DFT results

We ran SevenNet-l3i5 (machine-learned potential) on Rb2NaLiSe2 [No. 115] and found that its incompressibility is 20 GPa.
We ran DFT-PBEsol on TiAgCu2 [No. 225] and found that its incompressibility is 151 GPa.